Computed values

We ran rev-vdW-DF2 on SiH2I* on NbSi2(10-12) (Si-terminated) with 9.1 Cl per nm² pre-adsorbed (surface cell area 1.53 nm²) (remark: the surface itself rearranges; the layer rearranges into a higher form than its reference, and a lower one may exist; the layer has a lower arrangement that the search missed; the search may have missed a lower arrangement of the layer; may include a further rebuilding of the surface) and found that its shortest bond between an Si atom of the adsorbate and an Si atom of the surface is 2.41 Å, its maximum Si-H bond length within the adsorbate is 1.49 Å and its intra-adsorbate Si–I bond length is 2.48 Å.
When a nearest-neighbor Sc_Hf–Y_Zr pair in ordered Hf0.5Zr0.5O2 (Pc) (ordered alloy, ground-state structure in each charge state) is calculated with HSE (remark: not checked against measurements), the algebraically smallest eigenvalue of Pij, the elastic dipole tensor, in the 0 charge state (positive if the crystal expands) is 7.6 eV, the second-largest principal component of the elastic dipole tensor for charge state 0 (positive if the defect expands the lattice) is 17.2 eV and the maximum eigenvalue of the elastic dipole tensor Pij for q = 0 (positive = expansive) is 20.0 eV.